DFT results

| Compound | Space group | System | Functional | Remark | Shortest F-Ta distance [Å] | Shortest F-N distance [Å] | Distance of F from the nearest ideal Ta site (a vacated one) [Å] |
|---|---|---|---|---|---|---|---|
| Ta5N6 | P63/mcm | F trapped at a vacancy of Ta, the lowest of the inequivalent Ta sites, F next to 2 Ta and 4 N | r2SCAN | the real crystal is probably full of vacancies, unlike this ideal one | 2.01 | 2.31 | 1.09 |